DFT results

## dipotassium diselenide (space group P-62m), neutral interstitial K, K-rich limit, 36-atom supercell
r²SCAN results
E$_{f}$: -0.5 eV

## Zn$_{6}$MgO$_{7}$ (space group Cm), neutral O-site vacancy (site 7 of 7), vs. pure elements, 28 atoms/cell
HSE06 results
E$_{f}$: 5.0 eV

## ZrHf$_{3}$S$_{2}$Se$_{6}$ (space group Cm), neutral Se-site vacancy (site 2 of 4), vs. pure elements, 36 atoms/cell
r²SCAN+rVV10 results
remark: doubtful: it includes the strain energy of another functional's geometry
E$_{f}$: 3.6 eV

## GaAl2N3 (space group C2/m), neutral Ga-on-Al antisite (site 1 of 2), 48-atom cell, from the pure elements
SevenNet-0+D3(BJ) (machine-learned potential) results
E$_{f}$: 2.5 eV

## Pd$_{4}$La$_{2}$As$_{3}$Te (space group P-4m2), neutral As-site vacancy (5-fold site), vs. pure elements, 30 atoms/cell
PBEsol results
E$_{f}$: 2.4 eV

## RhFeNb$_{6}$ (space group Pm-3), neutral antisite Nb on the Rh sublattice, vs. pure elements, 32 atoms/cell
r²SCAN+rVV10 results
E$_{f}$: 1.8 eV

## Sc$_{3}$O (space group P6$_{3}$22), neutral interstitial C atom, O-rich limit, 24-atom supercell
HSE06 results
remark: doubtful: it includes the strain energy of another functional's geometry
E$_{f}$: -1.2 eV

## TiMo5Ir2 (space group P-4m2), neutral Ti vacancy, 32-atom cell, from the pure elements
PBEsol results
E$_{f}$: 3.5 eV

## Ti4SnBiN2 (space group P-6m2), neutral Bi vacancy, 32-atom cell, from the pure elements
r²SCAN results
remark: doubtful
E$_{f}$: 0.5 eV

## CrCuAl2 (space group P4/mmm), neutral Cu-on-Al antisite, 32-atom cell, from the pure elements
LDA results
remark: doubtful: it includes the strain energy of another functional's geometry
E$_{f}$: 0.8 eV

## IrCo6Ni5 (space group Cmmm), neutral Ni vacancy (site 3 of 3), 36-atom cell, from the pure elements
LDA results
remark: doubtful: it includes the strain energy of another functional's geometry
E$_{f}$: 2.5 eV

## Mo$_{4}$SSe$_{6}$Te (space group Pm), neutral Mo-site vacancy (site 4 of 4), vs. pure elements, 24 atoms/cell
r²SCAN+SOC results
remark: doubtful: it includes the strain energy of another functional's geometry
E$_{f}$: 5.1 eV

## Ga$_{6}$VTi$_{5}$ (space group Immm), neutral antisite Ga on the Ti sublattice (site 2 of 3), vs. pure elements, 36 atoms/cell
optPBE-vdW results
remark: doubtful: it includes the strain energy of another functional's geometry
E$_{f}$: 0.9 eV

## Mo$_{3}$WSe$_{2}$Te$_{6}$ (space group Cm), neutral antisite Mo on the Te sublattice (site 5 of 6), vs. pure elements, 24 atoms/cell
LAK results
remark: doubtful: it includes the strain energy of another functional's geometry
E$_{f}$: 3.7 eV

## HgAl2SeTe3 (space group P1), neutral Te vacancy (site 1 of 3), 35-atom cell, from the pure elements
r²SCAN results
E$_{f}$: 2.0 eV

## InRh$_{2}$Mn (space group P4/mmm), neutral antisite Mn on the In sublattice, biaxially strained by -1% in the (001) plane, supercell of 32 atoms, pure-element chemical potentials
SOGGA11 results
remark: doubtful: it includes the strain energy of another functional's geometry
E$_{f}$: 0.0 eV

## HgSn$_{5}$Se$_{6}$ (space group C2/m), neutral Sn-site vacancy (site 3 of 3), vs. pure elements, 36 atoms/cell
HSE06 results
remark: doubtful: it includes the strain energy of another functional's geometry
E$_{f}$: 0.3 eV

## ZnPd$_{4}$La (space group Cmmm), neutral interstitial La, vs. pure elements, 36 atoms/cell
HSE06 results
remark: doubtful: it includes the strain energy of another functional's geometry
E$_{f}$: 1.5 eV

## Co$_{5}$Si$_{3}$ (space group P6$_{3}$/mcm), neutral Co-site vacancy (15-fold site), Co-rich limit, 32-atom supercell
HSE06 results
remark: doubtful: it includes the strain energy of another functional's geometry
E$_{f}$: -0.4 eV

## strontium titanate (space group R-3c), neutral Ti-site vacancy, vs. pure elements, 40 atoms/cell
r²SCAN results
E$_{f}$: 16.2 eV

## BiSn$_{3}$Pd$_{12}$ (space group P4/mmm), neutral interstitial Pd, vs. pure elements, 32 atoms/cell
TM results
remark: doubtful: it includes the strain energy of another functional's geometry
E$_{f}$: 4.1 eV

## Al$_{2}$ZnLaSi (space group I4mm), neutral antisite Si on the Zn sublattice, vs. pure elements, 25 atoms/cell
BEEF-vdW results
remark: doubtful: it includes the strain energy of another functional's geometry
E$_{f}$: 0.1 eV

## Ti3IrO (space group I4/mcm), neutral H interstitial, 30-atom cell, from the pure elements
r²SCAN+D3(BJ)-ATM results
E$_{f}$: 0.0 eV

## Sn$_{2}$Zn$_{3}$CdO$_{8}$ (space group R-3m), neutral antisite Zn on the Sn sublattice, vs. pure elements, 28 atoms/cell
SevenNet-l3i5 (machine-learned potential) results
E$_{f}$: 3.1 eV

## Pb6Se5Te (space group Pmmm), neutral Se vacancy (site 1 of 3), 24-atom cell, from the pure elements
LDA results
remark: doubtful: it includes the strain energy of another functional's geometry
E$_{f}$: 2.6 eV

## BaNi4Au8 (space group I4/mmm), neutral Ni interstitial, 26-atom cell, from the pure elements
PBEsol results
remark: doubtful: it relaxed to a cell whose proportions differ from the given one's by over 8%
E$_{f}$: 2.3 eV

## Pt$_{5}$Co$_{4}$Fe (space group Pmmm), neutral interstitial H atom, vs. pure elements, 40 atoms/cell
PBEsol results
E$_{f}$: 0.1 eV

## Y2Ir4GeSi3 (space group P-4m2), neutral Ir vacancy (site 1 of 3), 30-atom cell, from the pure elements
PBEsol results
E$_{f}$: 2.5 eV

## Zn$_{5}$MgS$_{3}$Te$_{3}$ (space group P3m1), neutral Te-site vacancy (site 3 of 3), vs. pure elements, 36 atoms/cell
MS1 results
remark: doubtful: it includes the strain energy of another functional's geometry
E$_{f}$: 2.0 eV

## Al$_{5}$As$_{4}$Sb (space group Cm), neutral Sb-site vacancy, vs. pure elements, 50 atoms/cell
HSE06 results
remark: doubtful: it includes the strain energy of another functional's geometry
E$_{f}$: 3.3 eV

## In$_{6}$PAs$_{4}$Sb (space group P3m1), neutral In-site vacancy (site 5 of 6), vs. pure elements, 36 atoms/cell
LDA results
remark: doubtful: it includes the strain energy of another functional's geometry
E$_{f}$: 2.1 eV

## Rh$_{3}$Sc$_{2}$Y (space group P4/mmm), neutral Rh-site vacancy (13-fold site), vs. pure elements, 24 atoms/cell
r²SCAN+SOC results
E$_{f}$: 2.2 eV